DFT results

CdS [F-43m, no. 216], cleavage fracture on (111) planes, fracture surfaces ending in Cd and S layers respectively, originally 2.54 Å apart by r2SCAN meta-GGA (remark: not checked against measurements) => ideal cleavage strength (rigid separation) 12.6 GPa, opening displacement at peak traction 0.6 Å
ZnTe [F-43m, no. 216], cleavage fracture on (111) planes, fracture surfaces ending in Zn and Te layers respectively, originally 2.65 Å apart by r2SCAN meta-GGA (remark: not checked against measurements) => ideal cleavage strength (rigid separation) 10.2 GPa, opening displacement at peak traction 0.6 Å
PbS [Fm-3m, no. 225], cleavage fracture on (111) planes, fracture surfaces ending in Pb and S layers respectively, originally 1.73 Å apart by r2SCAN meta-GGA (remark: not checked against measurements) => ideal cleavage strength (rigid separation) 16.1 GPa, opening displacement at peak traction 0.95 Å
SrO [Fm-3m, no. 225], cleavage fracture on (111) planes, fracture surfaces ending in Sr and O layers respectively, originally 1.49 Å apart by r2SCAN meta-GGA (remark: not checked against measurements) => ideal cleavage strength (rigid separation) 42.2 GPa, opening displacement at peak traction 0.98 Å